Computed values

[harmonic transition-state theory on rev-vdW-DF2] I scission step SiI3OC(CH3)(CHC(CH3)(O))* → SiI2OC(CH3)(CHC(CH3)(O))* + I* on the Si termination of NiSi2(111) (remark: this method missed its lab check on barriers): 300 °C reverse rate constant per site at unit coverages, log10(k/s⁻¹) = -1.0, log10 of the reactive sticking probability at 300 °C = 0.0
[harmonic transition-state theory on optB88-vdW//rev-vdW-DF2] the reaction Ti(CH3CH(CH2)CH3)Br3* + H* → TiBr3* + CH3CH(CH3)CH3* on Al-terminated Al3Ti(110) (remark: the same calculation in rev-vdW-DF2 missed its lab check on barriers; the program warned about an electronic state): 300 °C reverse rate constant per site at unit coverages, log10(k/s⁻¹) = 1.4
[harmonic transition-state theory on RPBE//rev-vdW-DF2] reaction Ru(hfac)2(CO)2* → Ru(hfac)2(CO)* + CO* on Ru(0001), hfac: hexafluoroacetylacetonate: 300 °C reverse rate constant per site at unit coverages, log10(k/s⁻¹) = 0.3, log10 of the reactive sticking probability at 300 °C = -16.6
[harmonic transition-state theory on RPBE//rev-vdW-DF2] Cp–SiI2 bond cleavage in adsorbed cyclo[CH(SiI2)CHCHCHCH] on Si-terminated tetragonal MoSi2(112) (both fragments adsorbed) (remark: the surface itself rearranges; a pose with a barely broken bond is lower): 300 °C reverse rate constant per site at unit coverages, log10(k/s⁻¹) = 6.5
[harmonic transition-state theory on optB88-vdW//rev-vdW-DF2] the reaction CCHCHCHCC* → CCHCHCHC* + C* on Al/Sc-terminated Al3Sc(111) (remark: the same calculation in rev-vdW-DF2 missed its lab check on barriers; an adsorbed atom has sunk below the surface): 300 °C reverse rate constant per site at unit coverages, log10(k/s⁻¹) = 2.9
[harmonic transition-state theory on rev-vdW-DF2] reaction chain-C6* → 2 CCC* on Al-terminated θ-CuAl2(001), chain-C6: a chain of bare carbon atoms (remark: this method missed its lab check on barriers; the surface itself rearranges; a much lower path may exist): 300 °C reverse rate constant per site at unit coverages, log10(k/s⁻¹) = 2.8
[harmonic transition-state theory on rev-vdW-DF2] splitting of chemisorbed CH3NCH into adsorbed CH2NCH and a hydrogen adatom on Si-terminated TaSi2(10-12) (remark: this method missed its lab check on barriers; the surface itself rearranges): 300 °C reverse rate constant per site at unit coverages, log10(k/s⁻¹) = 2.4
[harmonic transition-state theory on RPBE//rev-vdW-DF2] W(CH3)6* → W(CH2)(CH3)5* + H* on the Si-terminated tetragonal WSi2(112) surface (remark: only an estimate, as no saddle converged): 300 °C reverse rate constant per site at unit coverages, log10(k/s⁻¹) = -4.7, log10 of the reactive sticking probability at 300 °C = -17.2